Compound & System & Method & N↑ − N↓ in the atom's Voronoi cell [electrons] & s contribution to the site's PAW-sphere spin magnetisation [electrons] & N$_{p}$↑ − N$_{p}$↓ in the atom's PAW sphere [electrons] & d-orbital spin population in the atom's PAW sphere [electrons] \\
\hline
Si & substitutional iridium impurity (IrSi), charge 0, spin 1/2, about C3v symmetry, nucleus: Si with 1 Ir at 2.34 Å and 3 Si at 2.35 Å, 2.34 Å from the atom with the most spin & DFT-HSE06 & 0.189 & 0.008 & 0.068 & -0.001 \\